Simulation summary

- PdMo(NH3)4O4 (I41/amd): r2SCAN+rVV10 number of electrons in occupied 2p states per N atom 4.3, centre of gravity of the occupied N 2p states with respect to the top of the valence band -5.59 eV, number of electrons in occupied 1s states per H atom 0.4, centre of gravity of the occupied H 1s states with respect to the top of the valence band -6.78 eV
- trigonal NiPd2Sb6 (P-31m, trigonal): r²SCAN shortest Ni–Sb bond length 2.60 angstrom, shortest Pd–Sb bond length 2.68 angstrom
- cubic Zr2MoIr (Fm-3m, cubic): r²SCAN DOS at the Fermi level 0.84 per eV per atom
- trigonal Yb3Co2H12 (P-3m1, trigonal): r²SCAN interband ε2 averaged over 800–2500 nm 7.8